Computed values

Calculations on the reaction O-H* + Ru(tmm)(CO)3 → O-Ru(CO)3(tmm·H)* (Ru(tmm)(CO)3 = tricarbonyl(trimethylenemethane)ruthenium) at a full inhibitor layer of aniline (bound by aniline → C6H6N* + H*; 1.4 per nm²) on dried amorphous SiO2, with strained, exposed Si and 1.4 free OH per nm² (1.45 nm² cell, gas at 10 Pa) with transition-state theory on rev-vdW-DF2//r2SCAN+rVV10 (remark: not checked against measurements; a higher saddle may lie on the way; an unconfirmed saddle; one patch of a glass that a learned potential made; the slab has a lower form; with estimated vibrations) yield an Arrhenius activation energy at 250 °C, relative to the adsorbed state of 1.10 eV, a base-10 logarithm of the unimolecular rate constant from the adsorbed state in s⁻¹ at 250 °C of 1.9, a log10 of the rate constant of the reverse reaction in s⁻¹ at 250 °C of 3.7 and a log10 of the site-normalized forward reaction rate in s⁻¹ at 250 °C, treating the reaction as irreversible of -6.7.